Computed values

LDA predicts that PdCuPTe2 (Cmc21, #36) has a N(E) within ~0.2 eV of EF of 0.371 states/eV per atom.
r²SCAN gives Ge4SiC (P3m1, #156) (-3% biaxial strain parallel to (0001), zero out-of-plane strain) a N(E) within ~0.2 eV of EF of 0.136 states/eV per atom, an elastic strain energy of 23.69 meV per atom and a direction-averaged in-plane stress σip (positive for tension) of -6.878 GPa.
PBEsol gives TiAu6Zn (P4/mmm, #123) a N(E) within ~0.2 eV of EF of 0.892 states/eV per atom and a largest local magnetic moment (spin contribution) of 0.000 μ_B.
TM gives ordered GaP0.8As0.2 (R-3m, #166) a N(E) within ~0.2 eV of EF of 0.480 states/eV per atom.
PBEsol gives CrMn2 (Fd-3m, #227) a N(E) within ~0.2 eV of EF of 1.430 states/eV per atom.
PBEsol+SOC predicts that FeCo2Ge (P4/mmm) has a N(E) within ~0.2 eV of EF of 0.828 states/eV per atom, a largest local magnetic moment (spin contribution) of 2.691 μ_B and a maximum absolute m_orb over all atomic sites of 0.068 μ_B.
LDA predicts that Sn2Te3 (R-3m, #166) (biaxially strained by +1.2% in the (0001) plane) has a N(E) within ~0.2 eV of EF of 0.509 states/eV per atom and a direction-averaged in-plane stress σip (positive for tension) of 0.356 GPa.
PBEsol gives PtCu3 (P4/nmm, #129) (biaxially strained by -2.4% in the (001) plane) a N(E) within ~0.2 eV of EF of 0.523 states/eV per atom and a direction-averaged in-plane stress σip (positive for tension) of -3.491 GPa.
PBEsol+SOC predicts that HfCr4Al3 (P4/mmm) has a N(E) within ~0.2 eV of EF of 0.634 states/eV per atom, a largest local magnetic moment (spin contribution) of 2.558 μ_B and a maximum absolute m_orb over all atomic sites of 0.056 μ_B.
LDA gives neptunium arsenide (Fm-3m, #225) a N(E) within ~0.2 eV of EF of 3.806 states/eV per atom, an average Fermi velocity of 0.803 10⁵ m/s, a spin polarization P close to the Fermi level of 90.46 % and a largest local magnetic moment (spin contribution) of 3.272 μ_B. In experiments on NpAs (Fm-3m), the ordered moment is 2.5 μB (NaCl type, single crystal, for Np, field-induced ferromagnetic state at 50 kOe, neutron diffraction).
BEEF-vdW predicts that MoCo5 (Cmmm, #65) (biaxially strained by -3% in the (100) plane) has a N(E) within ~0.2 eV of EF of 1.155 states/eV per atom, a spin polarization P close to the Fermi level of -38.69 % and a largest local magnetic moment (spin contribution) of 1.363 μ_B.
PBEsol gives BaZrPd2Sb2 (P-3m1, #164) (biaxially strained by +1.5% in the (0001) plane) a N(E) within ~0.2 eV of EF of 0.583 states/eV per atom, an elastic strain energy of 6.230 meV per atom and a direction-averaged in-plane stress σip (positive for tension) of 2.535 GPa.
PBEsol gives Pt4Rh (I4/m) a N(E) within ~0.2 eV of EF of 1.840 states/eV per atom.
PBEsol gives YPdGeSi (Cmcm, #63) a N(E) within ~0.2 eV of EF of 0.314 states/eV per atom.
PBEsol gives LuNiSi (I41md) a N(E) within ~0.2 eV of EF of 0.649 states/eV per atom, a polycrystalline shear modulus in the Voigt-Reuss-Hill approximation of 51.28 GPa, an E_Hill of 135.3 GPa, an elastic stiffness c11 of 173.7 GPa, an elastic stiffness c12 of 79.34 GPa and an elastic stiffness c13 of 105.1 GPa.
HSE06 predicts that Ti4Mo3 (Cm) has a N(E) within ~0.2 eV of EF of 0.742 states/eV per atom.